Calculated properties

gas-phase reaction CH3CH(CH3)NHCCH → CH3CHCH2 + CHCNH2 by optB88-vdW//PBE0-D3(BJ) (remark: the same calculation in ωB97M-V missed its lab check on main-group barriers) → activation enthalpy at 298 K (one step) 233.0 kJ/mol
amorphous In-Ga-Zn oxide (In:Ga:Zn = 1:3:2), Ga atom (neighbours O at 1.83, 1.85 and 1.90 Å; nearest metal Ga at 3.10 Å; 1.89 Å from the defect) with the most spin in its sphere at an O vacancy (charge +1; the missing O was bonded to 3 Ga; nearest metals Ga at 1.9 Å, Ga at 1.9 Å, Ga at 2.1 Å, Ga at 3.5 Å and Ga at 3.6 Å) by LAK on r²SCAN geometries (remark: not checked against measurements; a learned potential made the glass; the isotropic part lacks core polarization; this form is never the stable one in HSE06) → ⁶⁹Ga isotropic hyperfine coupling constant 3053 MHz, principal value of A(⁶⁹Ga) with the smallest magnitude 2972 MHz, gallium-69 principal hyperfine parameter A of intermediate magnitude 2973 MHz, largest-magnitude principal value of the ⁶⁹Ga hyperfine tensor 3214 MHz
NH on Ru(0001) precovered with 0.25 ML O in hcp sites, (2×2) cell, 0.99 intact molecules per nm² by vdW-DF2 (remark: not checked against measurements) → adsorption energy, negative when adsorption is favourable -4.07 eV
anatase TiO2 with 1 Zr for Ti in 8 formula units, (001) film at +2% biaxial strain, space group P2, the ideal anatase cell's axes a ≤ b by DFT (PBEsol) (remark: the same calculation in PBEsol on the r2SCAN+rVV10 structure missed its lab check) → optical dielectric constant ε_opt (E ∥ a) 6.38, high-frequency dielectric constant along b 6.38, c-axis electronic dielectric constant 6.00
low quartz (SiO2), platinum interstitial defect (Pt_i), charge +1, spin 1/2, about C2 symmetry, nucleus: Si with 4 O at 1.60 to 1.64 Å, 3.28 Å from the atom with the most spin, mean of 2 alike by HSE06 hybrid DFT (remark: the isotropic part lacks core polarization) → ²⁹Si HFC A_xx (principal value of smallest magnitude) 1.44 MHz, ²⁹Si principal hyperfine coupling constant (intermediate in magnitude) 2.39 MHz, ²⁹Si principal hyperfine coupling constant of largest magnitude 2.58 MHz
surface reaction SiH2CH3* → SiHCH3* + H* on the Ni-terminated δ-Ni2Si(100) surface (axes b < a < c) by rev-vdW-DF2 (remark: not checked against measurements) → reaction energy for separately adsorbed reactants and products 0.37 eV
β-Ga2O3 (C2/m) with Ta on 8.33% of the Ga sites (3.2×10²¹ cm⁻³), periodic array of neutral dopants, site beside 6 O, at the undoped r2SCAN lattice, no spin-orbit coupling by r2SCAN meta-GGA (remark: not checked against measurements; dopant states pin the Fermi level, so the carrier count is an estimate) → E_V(doped) − E_V(undoped) with the host cores aligned -0.157 eV, VBM spectral weight 92 %, atom-projected weight of Ta at the valence band edge E_V 0.2 %, minority-minus-majority spin splitting of the valence band maximum (VBM) 0.006 eV, dopant-induced CB edge shift (host-core reference) 0.048 eV, CBM spectral weight 84 %
MoOF4 (P21/c, No. 14) by r²SCAN+rVV10//rev-vdW-DF2 (remark: not checked against measurements; has imaginary modes) → harmonic ΔG_f(200 °C) with respect to Mo(s), O2(g, 1 bar) and F2(g, 1 bar) -2.309 eV atom⁻¹, harmonic ΔG_f(300 °C) with respect to Mo(s), O2(g, 1 bar) and F2(g, 1 bar) -2.246 eV atom⁻¹, harmonic ΔG_f(400 °C) with respect to Mo(s), O2(g, 1 bar) and F2(g, 1 bar) -2.184 eV atom⁻¹
rutile TiO2 with 2 Al for Ti and 1 O vacancy in 16 formula units, lowest arrangement found, (101) film clamped to the lattice of RuO2, space group P1, the ideal rutile cell's axes, single domain at 0 K and fixed strain by r²SCAN+rVV10 with PBEsol's Born charges and ε∞ (remark: this method missed its lab check; the rutile cell can't hold a distortion that may lower it; functionals disagree over twofold along one direction; for one orientation of the dopants; the cell is polar, so this may be a frozen ferroelectric's response; undoped rutile TiO2 comes out much too soft) → smallest eigenvalue of the static dielectric tensor 58.5, median eigenvalue of the static permittivity tensor ε_s 95.3, largest principal zero-frequency dielectric constant 398
dissociation of adsorbed CCHC to adsorbed CHC and C on the Rh(111) surface with atomic oxygen preadsorbed at a coverage of 13.9 nm⁻², in-plane cell area 1.01 nm² by rev-vdW-DF2 (remark: the saddle has no imaginary mode on a rigid slab; the surface itself rearranges; the layer rearranges into a higher form than its reference, and a lower one may exist; the barrier may be too low, as DFT didn't follow the whole path) → carbon–carbon distance in the transition structure (bond being broken) 2.95 angstrom, net Bader charge of the adsorbate at the transition state -0.38 e, ZPE difference between transition state and initial state -0.06 eV
porous organosilica glass (SiCOH) with Me/Si = 2/3 (simulation cell: Si27C18O45H54), reaction Si-CH3 + NH3 → Si-NH2 + CH4 of one molecule with one Si-CH3 bond, at one 1.84 Å bond picked for a low transition state and for a low product, with the attacked Si bonded to 3 O and 1 C, and the leaving C to 3 H and 1 Si at angles of 111°, 111° and 111° to the bond by r²SCAN on r²SCAN+rVV10 geometries (remark: barely checked against measurements; the glass is a bond-switching model; probably about 0.2 eV too low, to judge by coupled cluster on molecules) → relative TS energy ΔE_TS (w.r.t. the gas-phase reactant and guest-free glass) 2.12 eV, transition-state energy above the molecule's lowest state beside the bond 2.36 eV
4H-SiC, oxygen interstitial defect neighboring an oxygen interstitial defect (O_i–O_i), 4H polytype, charge -1, spin 1/2, about C1 symmetry, nucleus: Si with 2 O at 1.63 to 1.75 Å and 3 C at 1.87 to 1.95 Å, 1.95 Å from the atom with the most spin by DD-PBE0 on HSE06 geometries (remark: this charge is never the stable one; the isotropic part lacks core polarization) → isotropic HFCC of ²⁹Si 13.9 MHz, axial spin-dipolar term b of the ²⁹Si A-tensor (A∥ = a_iso + 2b) -4.25 MHz
InGaZnO4 (P2/m, No. 10), zinc vacancy neighboring indium-site tin (VZn–SnIn), Ga and Zn ordered in rows, charge 0, spin 1/2, on the In site with 6 O at a mean 2.19 Å, about C1 symmetry, nucleus: O with 2 Ga at 1.89 to 1.91 Å and 1 Zn at 2.04 Å, 2.71 Å from the atom with the most spin by r²SCAN on HSE06 geometries (remark: this charge is never the stable one; in a test radical the isotropic part was over 25% off the all-electron value) → ¹⁷O isotropic hyperfine coupling constant -2.14 MHz, anisotropic part b of the ¹⁷O hyperfine interaction (A∥ = a_iso + 2b) -6.73 MHz
gas-phase reaction Al(dmap)(CH3)2 → Al(dmap)(CH3) + CH3, dmap: 1-dimethylamino-2-propoxide by r²SCAN-D4//PBE0-D3(BJ) (remark: not checked against measurements) → ΔH_r(T = 298 K) 335.6 kJ/mol
InP, indium vacancy neighboring phosphorus-site oxygen (VIn–OP), charge -2, atom: In with 1 O at 2.17 Å and 3 P at 2.58 Å, 2.2 Å from the defect by r2SCAN meta-GGA → QTAIM atomic charge of In in the ground state 1.03 e, change in In Bader charge relative to the perfect crystal 0.21 e
clean (-111) surface of monoclinic ZrO2, ordered monolayer of the phosphonic acid C6H7O3P (R-PO(OH)2 → RPO3H* + H*, R = phenyl, H* on a surface anion) by optB88-vdW on rev-vdW-DF2 geometries (remark: this kind of calculation missed its lab check; at one density or more, protons moved, so the layer isn't quite the equation's product) → coverage Γ with the lowest energy per adsorbed molecule (2.25 or 4.51) 2.25 molecules/nm²
dissociative electron ionisation of isolated TiCl2(NH2)2 (products: TiCl2(NH2), NH2⁺, 2 e⁻) by B2GP-PLYP-D3(BJ)//ωB97X-D3(BJ) (remark: not checked against measurements) → reaction threshold energy from thermochemistry at 0 K 14.62 eV
an intermediate of the gas-phase addition MoO2Cl2 + NH3 → Mo(NH2O)(OH)Cl2, singlet, whose only reacting bonds are the old H-N and the new N-O by r²SCAN-D4//ωB97X-D3(BJ) (remark: not checked against measurements) → enthalpy change from the free reactants at 298 K 301.4 kJ/mol
the gas-phase dissociative electron attachment e⁻ + BH(NMe2)2 → B(NMe2)2⁻ + H by ωB97M-V//ωB97X-D3(BJ) (remark: not checked against measurements) → reaction threshold energy from thermochemistry at 0 K 4.58 eV
the gas-phase dissociation C6H5I⁻ → Ph + I⁻, parent molecule: iodobenzene by ωB97M-V//ωB97X-D3(BJ) (remark: not checked against measurements) → ΔE of dissociation at 0 K 0.30 eV
Mg2Ga5 (I4/mmm), r2SCAN structure by r²SCAN+SOC + Boltzmann transport with a constant relaxation time (remark: the same calculation in r2SCAN missed its lab check on Hall coefficients for a constant mean free path; a component's sign depends on the scattering that is assumed) → normal Hall coefficient at 295 K (low field along a, negative for n-type conduction) 5.53 ×10⁻¹⁰ m³/C, ordinary part of the weak-field Hall coefficient at 295 K for H//c (R_H < 0 if electron-like) 1.53 ×10⁻¹⁰ m³/C, direction-averaged initial slope dρ_H/dB of the ordinary Hall resistivity at 295 K (negative if electron-like) 4.20 ×10⁻¹⁰ m³/C
zinc-blende CdS (F-43m, No. 216), sulfur-site silicon (SiS) by r²SCAN with HSE06 band edges → ε(2+/0) − E_v 1.18 eV, E_c − ε(2+/0) 0.92 eV, ε(0/-) − E_v 1.56 eV, E_c − ε(0/-) 0.55 eV
gas-phase dissociative electron attachment e⁻ + ZnMe2(NCMe) → ZnMe(NCMe) + CH3⁻, NCMe: acetonitrile by r²SCAN-D4//ωB97X-D3(BJ) (remark: not checked against measurements) → reaction threshold energy from thermochemistry at 0 K 2.89 eV
InSb, indium-site nickel (NiIn) by HSE06 hybrid DFT (remark: a further charge may be stable; this method missed its lab check) → highest stable charge state 0.00 e, minimum stable charge state -1 e